DFT results

DFT (r2SCAN) gives MgRuSnTi [F4̄3m] a calculated Kane energy of the transition across the least direct gap of 0.13 eV.
r²SCAN+D4 predicts that HgNbO3 [P-1] has a static dielectric constant of 22.
r²SCAN, of the electrons alone, at long wavelengths predicts that BiO₆RbTi₂ [Amm2] has a refractive index of 2.200 and a birefringence of 0.086.
rev-vdW-DF2 gives tin dibromide (SnBr₂) [Pnma] a density of 5.04 g/cm³. Experiment gives it a density of 4.923 g/cm³.
DFT (r2SCAN) gives IrLu₃SiTe₂ [R3m] a root-mean-square Fermi velocity of 4.39 10⁵ m/s and a ratio of the middle to the lowest plasma frequency of 2.9.
r²SCAN, on the structure from HSE06, of the electrons alone, at long wavelengths gives F₄GaHg [P1̄] a refractive index in r2SCAN of 1.605 and a birefringence in r2SCAN of 0.281.
DFT (PBE) predicts that TaSb2 [C2/m] (wavelength: 633, thickness: 10) has a chroma C* of 1, a share of sunlight that a flat surface absorbs of 49 %, a transmittance of daylight through a film 10 nm thick of 17 %, a width of the hyperbolic range of photon energy of 0.00 eV and a contrast of the reflectance between polarisations at 633 nm of 10 points.
DFT (r2SCAN) gives Mg₄NaPbTl₄ [P4/m] a density of 7.74 g/cm³, an energy above competing phases of 30 meV/atom, a cohesive energy of 1.99 eV/atom and a states at Fermi level of 0.36 per eV per atom.
r²SCAN+rVV10 gives As₂Cu₃Na₃ [R3̄m] a calculated Kane energy of the transition across the least direct gap of 3.75 eV.
r²SCAN+rVV10 gives InPS₄ [I4̄] a highest vibration at Γ, without the longitudinal shift of 550 cm⁻¹, a strongest Raman line between 120 and 400 cm⁻¹ of 273 cm⁻¹, a scattering efficiency of the strongest Raman line between 120 and 400 cm⁻¹ of 2215.4 10⁻⁹ per cm and steradian, a scattering efficiency of all the Raman lines between 120 and 400 cm⁻¹, longitudinal ones aside of 3593.3 10⁻⁹ per cm and steradian and a share of the strongest Raman line between 120 and 400 cm⁻¹ in the spectrum's area of 47 %.
DFT (r2SCAN) gives MgPo6Te2 [P4/nmm] a formation energy of -0.2 eV/atom.
HSE06+D3 predicts that BrScSe [Cmcm] has a formation energy of -1.9 eV/atom.
DFT (r2SCAN) predicts that GeLaTc [P4/nmm] has a density of 7.55 g/cm³, an energy above competing phases of 124 meV/atom, a cohesive energy of 5.24 eV/atom and a states at Fermi level of 0.47 per eV per atom.
hybrid DFT (HSE06) gives ordered Mg₀.₈Zn₀.₂O [I4/mmm] a calculated least direct gap of 5.48 eV.
DFT (r2SCAN) predicts that SSeTa [P3m1] has a spin polarisation of the current, negative for the minority spin of 0.0 %, a lowest plasma frequency of any direction of 2.25 eV, a highest plasma frequency of any direction of 5.40 eV, a resistivity times mean free path of 13.9 10⁻¹⁶ Ω m², a resistivity times mean free path, along the best axis of 10.4 10⁻¹⁶ Ω m² and a resistivity times mean free path, along the worst axis of 43.9 10⁻¹⁶ Ω m².
DFT (r2SCAN) predicts that Ti3Mo2Si3C [P63/mcm] has a net magnetic moment of 0.0 μB/atom.